First-principles data

According to r2SCAN+rVV10 on rescaled r2SCAN geometries, an interstitial O atom (O_i) in hexagonal AlTi2C (P63/mmc) (P_H2O = P_H2 = 1 bar, solid solution only, compounds not considered) (remark: not checked against measurements; beyond the dilute limit, so only a formal value) has a log10 of the equilibrium concentration of dissolved O in atoms per host atom at 100 °C of 22.6, a log10 of the equilibrium concentration of dissolved O in atoms per host atom at 400 °C of 11.4 and a log10 of the equilibrium concentration of dissolved O in atoms per host atom at 800 °C of 6.3.
At the RPBE on rescaled r2SCAN geometries level, an interstitial O atom (O_i) in orthorhombic TiSi2 (Fddd) (O2 partial pressure of 1 bar, provided no compound precipitates) (remark: not checked against measurements; beyond the dilute limit, so only a formal value) shows a log10 of the equilibrium concentration of dissolved O in atoms per host atom at 100 °C of 2.1 and a log10 of the equilibrium concentration of dissolved O in atoms per host atom at 400 °C of -0.8.
At the PBEsol on rescaled r2SCAN geometries level, an interstitial O atom (O_i) in cubic Cu (Fm-3m) (P_H2O = P_H2 = 1 bar, solid solution only, compounds not considered) (remark: the same calculation in r2SCAN missed its lab check on heats of solution) shows a log10 of the equilibrium concentration of dissolved O in atoms per host atom at 100 °C of -38.5, a log10 of the equilibrium concentration of dissolved O in atoms per host atom at 400 °C of -22.2 and a log10 of the equilibrium concentration of dissolved O in atoms per host atom at 800 °C of -14.5.
At the RPBE on rescaled r2SCAN geometries level, an interstitial O atom (O_i) in hexagonal Ru (P63/mmc) (O2 partial pressure of 1 bar, provided no compound precipitates) (remark: the same calculation in r2SCAN missed its lab check on heats of solution) shows a log10 of the equilibrium concentration of dissolved O in atoms per host atom at 100 °C of -26.5, a log10 of the equilibrium concentration of dissolved O in atoms per host atom at 400 °C of -16.8 and a log10 of the equilibrium concentration of dissolved O in atoms per host atom at 800 °C of -12.3.
At the PBEsol on rescaled r2SCAN geometries level, an interstitial O atom (O_i) in hexagonal TaN (P-62m) (P_H2O = P_H2 = 1 bar, solid solution only, compounds not considered) (remark: not checked against measurements) shows a log10 of the equilibrium concentration of dissolved O in atoms per host atom at 100 °C of -6.6, a log10 of the equilibrium concentration of dissolved O in atoms per host atom at 400 °C of -4.9 and a log10 of the equilibrium concentration of dissolved O in atoms per host atom at 800 °C of -4.0.
At the r2SCAN+rVV10 on rescaled r2SCAN geometries level, an interstitial O atom (O_i) in cubic Ta (Im-3m) (P_H2O = P_H2 = 1 bar, solid solution only, compounds not considered) (remark: the same calculation in r2SCAN missed its lab check on heats of solution; beyond the dilute limit, so only a formal value) shows a log10 of the equilibrium concentration of dissolved O in atoms per host atom at 100 °C of 25.2, a log10 of the equilibrium concentration of dissolved O in atoms per host atom at 400 °C of 13.3 and a log10 of the equilibrium concentration of dissolved O in atoms per host atom at 800 °C of 7.9.
According to PBEsol on rescaled RPBE geometries, interstitial O in Co (Fm-3m) (ferromagnetic, under 1 bar of O2, if no compound forms) (remark: the same calculation in RPBE missed its lab check on heats of solution) has a log10 of the equilibrium concentration of dissolved O in atoms per host atom at 800 °C of -2.6.
According to PBEsol on rescaled r2SCAN geometries, interstitial O in TiAl (P4/mmm) (under 1 bar each of H2O and H2, if no compound forms) (remark: not checked against measurements; run without spin, though r2SCAN would give the crystal moments; beyond the dilute limit, so only a formal value) has a log10 of the equilibrium concentration of dissolved O in atoms per host atom at 100 °C of 15.0, a log10 of the equilibrium concentration of dissolved O in atoms per host atom at 400 °C of 7.4 and a log10 of the equilibrium concentration of dissolved O in atoms per host atom at 800 °C of 4.0.